Calculations on calcium hafnate (Pm-3m) (lattice fixed to that of CaTiO3) with PBE yield a direction-averaged hole mass mh (harmonic mean) of 0.539 m_e.